Q: What does r2SCAN meta-GGA give for the (11-23) surface plane of 15R-zinc sulfide?
A: The surface energy σ is 0.67 J m-2.

Q: What does r2SCAN meta-GGA give for Ta4Ir4Sn3Sb (space group No. 215)?
A: The ρ_calc is 13.76 g/cm³, the atomization energy per atom is 6.60 eV atom⁻¹ and the DOS at E_F is 0.558 per eV per atom.

Task: estimate the Ziman's formula (on r2SCAN's electron-phonon coupling, with PBEsol's spin-orbit correction) result for LaInBi2 (space group No. 11) (spin-orbit: if heavy).
Answer: d ln ρ_e-ph/dT at T = 300 K (r2SCAN, SOC-corrected where applicable) 0.340 % per K

Q: What does derived from AMSET without the carriers' screening of phonons (r2SCAN's bands fitted to HSE06's, with spin-orbit coupling), and from the phonons' Boltzmann equation (r2SCAN+rVV10) give for LiZr2Rh2CuPbSn (space group No. 160) (temperature: 600, bands: hse06, carriers: holes, doping: 19)?
A: The ZT_max (p-type, T = 600 K, κ_ph scaled from 300 K) is 2.69.

Task: estimate the DFT (PBEsol) result for Zr7TiNi4 (space group Imma).
Answer: shear modulus μ 22 GPa and modulus of elasticity 62 GPa

Task: estimate the r2SCAN meta-GGA result for MgBe2Sc2Ti2O10 (space group P21/c).
Answer: shear modulus μ 103 GPa and modulus of elasticity 261 GPa

Q: What does DFT (PBEsol) give for Mg3Ir4Al (space group No. 229)?
A: The bulk modulus B is 181 GPa.

Task: estimate the r2SCAN+rVV10 result for the (110) surface of Tl5SrTiVS8 (space group P2) (another cut).
Answer: surface energy σ 0.32 J m-2

Q: What does r2SCAN meta-GGA give for the (061) surface plane of YCuGaSi (space group No. 63)?
A: The work function is 4.29 eV.

Q: What does r2SCAN+rVV10 give for Sb4O4BrF3 (space group No. 7)?
A: The ρ_calc is 5.37 g/cm³, the energy relative to the most stable decomposition products is 22 meV atom⁻¹ and the atomization energy per atom is 3.95 eV atom⁻¹.

Task: estimate the DD-r2SCANH with spin-orbit coupling result for Cs3Al3OSe4S (space group P-1).
Answer: theoretical band gap 5.11 eV

Q: What does r2SCAN meta-GGA give for the (010) surface of Na3CuSn2Ge2 (space group Pmmn)?
A: The surface energy σ is 0.31 J m-2.

Q: What does r2SCAN meta-GGA give for K8LiTe (space group R3m)?
A: The bulk modulus B is 5 GPa.

Q: What does r2SCAN, for the best-conducting or the mean polarisation give for Tb2Au2Sn (space group No. 127) (remark: above a zero of ε1 at 6.00 eV that is too damped to count)?
A: The energy of the lowest-lying plasmon mode for the most conducting or the mean polarization is 13.66 eV.

Task: estimate the r2SCAN+rVV10 result for Tl3AsS3 (space group No. 160).
Answer: shear modulus μ 10 GPa and modulus of elasticity 26 GPa

Task: estimate the vdW-DF-cx result for In5SnTe6 (space group P-3m1).
Answer: ΔE_f -0.28 eV atom⁻¹

Q: What does r2SCAN meta-GGA give for CaBeP2 (space group No. 11) (ISPIN = 1)?
A: The volume per atom is 17.4 Å³/atom.

Q: What does HSE06, on the structure from r2SCAN+U+rVV10 give for Cu2SiF8 (space group C2/m)?
A: The high-frequency dielectric constant is 2.15.

Q: What does HSE06 hybrid DFT give for pyrite-type zinc disulfide (temperature: 300)?
A: The phonon thermal conductivity in the direction of highest conductivity at 300 K from HSE06 Boltzmann transport calculations is 2.86 W m-1 K-1, the mean phonon thermal conductivity κ_ph at 300 K for isotopically pure material (Boltzmann transport, HSE06) is 2.87 W m-1 K-1, the 4ph share of the total scattering rate of heat-carrying phonons at 300 K (HSE06 phonon BTE) is 11.0 %, the mean free path above which phonons carry half of the heat at 300 K (Boltzmann transport, HSE06) is 60.6 nm, the aa component of the lattice thermal conductivity tensor at 300 K (phonon Boltzmann equation, DFT-HSE06) is 2.86 W m-1 K-1 and the κ_L along b at 300 K (BTE, HSE06) is 2.86 W m-1 K-1.

Q: What does MPB, on r2SCAN with the gap of HSE06 give for Zn3AlSbTe3 (space group No. 31)?
A: The minimum pitch between two waveguides at 633 nm is 511 nm.

Task: estimate the r2SCAN+U result for KNaNi2O4 (space group No. 1).
Answer: volume per atom 13.6 Å³/atom

Task: estimate the r2SCAN meta-GGA result for Rb6BaHfNb6O21 (space group No. 146).
Answer: magnetization M 0.00 Bohr magnetons per atom

Task: estimate the a photodiode's simulation (drift-diffusion, with HSE06's gap and carriers and r2SCAN+rVV10's spectrum) result for InTeSe (space group P21/c) (remark: for evenly absorbed light, since the calculation absorbs none).
Answer: PD bandwidth 17.05 GHz and saturation photocurrent per unit area 10548.3 A/cm²

Task: estimate the QSGW result for osmium disilicide (space group No. 64).
Answer: theoretical band gap 1.45 eV
Experiment gives it a band gap of 1.4 eV (β-FeSi2 type, orthorhombic, 300 K, indirect).

Q: What does r2SCAN, from the Fermi surface give for Al3Ge (space group No. 63)?
A: The ⟨ω_p⟩ is 6.43 eV.

Task: estimate the r2SCAN meta-GGA result for the (211) surface plane of Ca2C3 (space group No. 220).
Answer: surface energy σ 0.77 J m-2

Task: estimate the anisotropic Eliashberg theory in r2SCAN result for B2 LaMg (space group No. 221) (spin-orbit: if heavy).
Answer: superconducting transition temperature from anisotropic Eliashberg theory in r2SCAN, including any correction for spin-orbit coupling 1.8 K

Task: estimate the r2SCAN meta-GGA result for RbTcN2 (space group No. 64).
Answer: shear modulus μ 16 GPa and modulus of elasticity 43 GPa

Q: What does r2SCAN, from the Fermi surface give for Sn4Sb (space group C2/m)?
A: The ⟨ω_p⟩ is 8.16 eV.

Q: What does r2SCAN meta-GGA give for Er4Pt3Ga (space group No. 25)?
A: The volume per atom is 21.6 Å³/atom.

Q: What does DD-r2SCANH with spin-orbit coupling give for Cs2BeGeTe4 (space group No. 70)?
A: The theoretical band gap is 2.09 eV.

Q: What does r2SCAN meta-GGA give for LaNb2B6 (space group No. 65)?
A: The ΔE_f is -0.51 eV atom⁻¹.